Simulation summary

Within PET-MAD-S 1.6 (machine-learned potential), a gallium-on-aluminum substitution in cubic Sc3AlO in Pm-3m (substituted fraction x = 1/8) is found to have a substitution energy of -0.22 eV.

Within PBEsol, a lead-on-tin substitution in triclinic FrSnTe3 in P-1 (substituted fraction x = 1/6) is found to have a substitution energy of 0.30 eV.

Within PET-OMat-S (machine-learned potential), a bismuth-on-molybdenum substitution in Chevrel-phase Mo3Te4 (substituted fraction x = 1/12) is found to have a substitution energy of 2.50 eV.

A tin-on-lead substitution (site 2 of 2) in monoclinic lead titanate (PbTiO3) in C2/c (substituted fraction x = 1/8) was studied in PET-OMAD-S (machine-learned potential), where its substitution energy equals -0.25 eV.

Within AM05, a tantalum-on-titanium substitution in orthorhombic TiRhPdCu in Pmmm (substituted fraction x = 1/8) (remark: doubtful: it includes the strain energy of another functional's geometry) is found to have a substitution energy of 1.02 eV.

An antimony-on-zinc substitution in tetragonal Zn4SnGeO8 in I-4m2 (substituted fraction x = 1/8) was studied in r2SCAN, where its substitution energy equals 3.00 eV.

A silicon-on-germanium substitution (4-fold site) in orthorhombic La2Zn4SnGe3 in C222 (substituted fraction x = 1/9) was studied in r2SCAN (remark: doubtful: it includes the strain energy of another functional's geometry), where its substitution energy equals 0.31 eV.

Within r²SCAN-L, a platinum-on-iridium substitution (next to 4 Ir and 4 Ni) in orthorhombic La2Ir5Ni5 in Pmmm (substituted fraction x = 1/10) (remark: doubtful: it includes the strain energy of another functional's geometry) is found to have a substitution energy of -0.34 eV.